Calculated properties

Calculations on SiH4 adsorbed on Si-terminated IrSi(011) (axes b < a < c) precovered with 4.4 PF3 per nm² (slab area 1.57 × 10⁻¹⁴ cm² per cell) with rev-vdW-DF2 yield a longest silicon-hydrogen bond length in the adsorbate of 1.50 Å.
Calculations on the reaction CHNH2* → NH2* + CH* on Al-terminated D023-ZrAl3(110) with optB88-vdW//rev-vdW-DF2 (remark: not checked against measurements) yield a reaction energy with each species adsorbed separately of -1.76 eV.
Calculations on an F atom (bonded to C; F-C 1.43 Å; one of 2 alike) of intact adsorbed hexafluorobutadiene on bare m-HfO2(001) surface (surface concentration Γ = 0.95 nm⁻²) with PBEsol ΔSCF on r²SCAN+rVV10 geometries (remark: its lab check passed, but had no case like this; the surface is metastable, as it has a lower form; at best metastable, as a reacted form is lower; a bond of the surface opens) yield a F 1s core-level binding energy (CLBE, from the surface's pre-adsorption vacuum level, aligned to one measured peak) of 691.37 eV.
Calculations on Pd on Ti's site in rutile TiO2 in P42/mnm (charge +1, spin 1/2, about C1 symmetry, nucleus: O with 1 Pd at 1.94 Å and 2 Ti at 2.16 to 2.19 Å, with the most spin) with r²SCAN on HSE06 geometries (remark: a lower, rearranged state exists) yield a nuclear quadrupole coupling constant of ¹⁷O of -6.14 MHz and a N↑ − N↓ in the atom's Voronoi cell of 0.629 electrons.
With r²SCAN+rVV10//rev-vdW-DF2, we obtain for the elementary step SiHCl3* → SiHCl2* + Cl* on RuSi(110) (CsCl structure, Ru/Si termination) precovered with 14.4 Si nm⁻² (slab area 0.97 × 10⁻¹⁴ cm² per cell) (remark: not checked against measurements; the surface itself rearranges) a reaction energy with each species adsorbed separately of -0.41 eV.
Calculations on gaseous Ti(CH2tBu)Cl3 (name: trichloro(neopentyl)titanium) with G0W0@ωB97X-D3(BJ)//ωB97X-D3(BJ) (remark: not checked against measurements) yield a vertical ionization energy from occupied level 13 (counted from the HOMO, degenerate levels as one) of 15.9 eV, a vertical ionization energy from occupied level 14 (counted from the HOMO, degenerate levels as one) of 18.2 eV, a vertical ionization energy from occupied level 15 (counted from the HOMO, degenerate levels as one) of 22.3 eV, a vertical ionization energy from occupied level 16 (counted from the HOMO, degenerate levels as one) of 22.5 eV, a vertical ionization energy from occupied level 17 (counted from the HOMO, degenerate levels as one) of 24.5 eV and a vertical ionization energy from occupied level 18 (counted from the HOMO, degenerate levels as one) of 26.1 eV.
Calculations on the band of the antisymmetric Hf-N stretch of N bonded to two C and Hf (mixed with the rock of CH3 bonded to N; symmetric N-C stretch of CH3 bonded to N; 2 modes per cell) at the reacting site after the step Ge-H* + Hf(NMe2)4 → Ge-Hf(NMe2)3* + HNMe2 on Ge(100)-(2×1) with the dangling bond of each dimer atom saturated by H (computational cell 1.3 nm² in area) with PBEsol (remark: not checked against measurements; the product may have lower forms; rough, from few k-points) yield an IR band intensity per simulation cell (sum over both field directions parallel to the surface) of 83 km/mol.
With B3LYP-D4/C-PCM, we obtain for the reaction in which two HF molecules split the Si–C bond of Si(OSiH3)(OH)2–CH3 (a cluster model of a low-dielectric-constant organosilicate) in water (reactants plus 3 explicit H2O, preformed etchant complex conc. 1 M, associative mechanism) (remark: this method missed its lab check) a ΔG(lower → upper point) at T = 25 °C using the barrier-determining pair from ωB97M-V of 188.1 kJ mol⁻¹.
With r2SCAN, we obtain for diffusion of interstitial boron in Al1 N1 Ti2 in P63/mmc (highest-energy TS for 3D migration, B neighbors: 2 N) a minimum B-N distance of 1.46 Å, a distance between the B atom and the closest Ti site of the perfect lattice of 1.45 Å and a B hop length of 1.40 Å.
With PBEsol, we obtain for the band of the antisymmetric C-H stretch of CH2 bonded to two C (2 modes per cell) at the reacting site after the step Ru(EtCp)2 → C14H17Ru* + H* (Ru(EtCp)2 dissociates at a C-H bond of an ethyl's CH3) on clean Ir(111) (computational cell 1.0 nm² in area) (remark: such values missed their lab check in r2SCAN+rVV10; the product may have lower forms) an intensity-weighted band center in the harmonic approximation of 2939 cm^-1.
Calculations on a selenium dopant on an oxygen site (SeO) in corundum (Al2O3) (ground-state configuration in each charge state) with DD-r²SCAN (remark: not checked against measurements) yield a lowest eigenvalue of the elastic dipole tensor in charge state 0 (positive for lattice expansion) of 21.4 eV, a second-largest principal component of the elastic dipole tensor for charge state 0 (positive if the defect expands the lattice) of 30.7 eV and a largest principal value of the elastic dipole tensor in charge state 0 (positive for lattice expansion) of 41.6 eV.
Calculations on an O atom (bonded to 1 In and 3 Zn; 3.22 Å from the defect) at an O vacancy holding one H (charge +1; as H on metal; the missing O was bonded to 3 In and 2 Zn; nearest metals Zn at 1.9 Å, In at 2.1 Å, In at 2.5 Å, In at 2.7 Å and Zn at 2.7 Å) in indium zinc oxide (amorphous, 1 In per 2 Zn) with r2SCAN (remark: not checked against measurements; a learned potential made the glass; without the cell's charged background, about 0.2 eV higher per unit of positive charge; with the core hole its sign may differ) yield an initial-state oxygen 1s core-electron binding energy minus its mean value in the film without defects of 0.14 eV and an O 1s binding energy shift in the initial-state approximation, relative to the same atom without the defect of 0.07 eV.
Calculations on the gas-phase formation of SnHCl3 and SiCl(CH3)3 from SnCl4 and SiH(CH3)3 via ligand exchange with CCSD(T)//ωB97X-D3(BJ) (remark: not checked against measurements; its basis overbinds saddles with such heavy atoms, so the barrier is probably too low) yield a H(TS) − H(separated reactants) at 298 K on the singlet (S = 0) surface of 114.9 kJ mol⁻¹.
With r²SCAN+rVV10 on rev-vdW-DF2 geometries, we obtain for an ordered monolayer of the carboxylic acid C13H10O2 (R-COOH → RCOO* + ½ H2, R = biphenyl-4-yl) on clean Rh(111) (3.22 molecules/nm², 1 per cell) (remark: not checked against measurements) a per-molecule reaction energy ΔEr (from the uncoated surface and gaseous reactant, ΔEr < 0 favorable) of -1.58 eV and a WF of the uncoated surface of 5.25 eV.
With r²SCAN with a full core hole, we obtain for an O atom (neighbours Ga at 1.90 Å (which has 4 O), Ga at 1.95 Å (4 O), Zn at 2.09 Å (4 O), In at 2.31 Å (4 O); 2.86 Å from the defect) at an O vacancy (charge +2; the missing O was bonded to 1 In and 2 Ga; nearest metals In at 2.1 Å, Ga at 2.6 Å, Ga at 2.6 Å, In at 3.3 Å and Zn at 3.4 Å) in a-InGaZnO4 (low density, 5.53 g/cc) (remark: such values missed their lab check; a learned potential made the glass) a ΔE_onset (O K-edge XAS, relative to the same atom without the defect) of -0.18 eV and an O K-edge XAS spectral centroid relative to that of the same atom in the absence of the defect of 0.08 eV.
With r²SCAN+rVV10, we obtain for a Pca2_1 Hf0.5Zr0.5O2(111) ferroelectric capacitor with Pt(111) electrodes under short-circuit boundary conditions (monodomain ordered-alloy ferroelectric 10 cation layers thick, fcc Pt constrained to its in-plane lattice, abrupt interfaces, polarization with respect to Fm-3m fluorite) (remark: not checked against measurements) a minimum in-plane principal strain applied to the electrode to match the film (positive for tension) of -3.1 % and a highest eigenvalue of the in-plane strain tensor of the electrode matched to the film (tension positive) of -0.5 %.